Computed values

Within PBEsol, Sc3InGaN5 (I4mm) is found to have an electron band mass of 0.26 m0.